G0W0 with spin-orbit coupling run on ilmenite sodium bismuthate(V) finished: calculated band gap = 3.04 eV; vs experiment: band gap 2.6 eV
r2SCAN+DMFT at 600 K with U = 4.3 eV run on scandium titanium oxide (ScTi3O6) (space group Ia-3), u: 4.3, double counting: following, bands: r2scan, kelvin: 600 finished: magnetic ions' share of the states at the poorer edge of the gap by DMFT, taken as 0 if there is no gap or a wide band sets it = 0.00 %
DFT-r2SCAN run on Fe3LiNi3P3Si (space group Amm2) finished: bulk modulus = 142 GPa
DFT-r2SCAN run on GdInO2 (space group P4/nmm) (remark: the magnetic order is undecided) finished: net magnetic moment = 0.00 μB/atom
DFT-r2SCAN run on gallium boride (Ga7B3) (space group R-3) finished: net magnetic moment = 0.00 μB/atom
r2SCAN+U run on barium yttrium nickel oxide (BaYNiO4) (space group Pnma) (remark: the magnetic order is undecided) finished: largest atomic moment = 1.53 μB, magnetisation = 0.13 T, lead of parallel spins over the best other order = 0.0 meV per magnetic atom
DFT-r2SCAN run on Cd3Be2O5 (space group Pca21) finished: volume = 10.6 Å³/atom
DFT-r2SCAN run on calcium iridium aluminum silicide (Ca4IrAlSi2) (space group I4/mcm) finished: excess of the states just below the Fermi level over those just above = -29 %, density of states on the side that has fewer = 0.25 per eV per atom
DFT-r2SCAN run on CrTe (space group P63/mmc), (11-28) surface finished: surface energy = 0.48 J/m2
DFT-r2SCAN run on LaPtSb (space group P63/mmc) finished: relative energy of the half-Heusler form = 35 meV per atom
DFT-r2SCAN run on ClF4KRb2SeZr (space group Imm2) finished: shear modulus = 6 GPa, Young's modulus = 16 GPa
AFQMC on cohesion (with the RPA's size correction) run on monoclinic BaBiO3 (space group C2/m) finished: cohesive energy by AFQMC = 4.57 eV per atom, share of the cohesive energy that comes from correlation = 55 %
DFT-r2SCAN run on Zn2Ga3Ge5 (space group C2) finished: density = 5.64 g/cm³, energy above competing phases = 79 meV/atom, cohesive energy = 3.01 eV/atom, states at Fermi level = 0.19 per eV per atom
DFT-r2SCAN run on palladium boride (PdB) (space group P-3) finished: volume = 11.3 Å³/atom
r2SCAN+rVV10 run on NbO2 (niobium dioxide) (space group P2_1/c) finished: density = 5.94 g/cm³, cohesive energy = 7.00 eV/atom; vs experiment: NbO2 (tetragonal, I41/a): density 5.9 g/cm³ (theoretical density), cohesive energy 6.9272 eV per atom (0 K)
r2SCAN+rVV10 run on FeGeTe3 (space group Pmn21) finished: formation energy = -0.04 eV/atom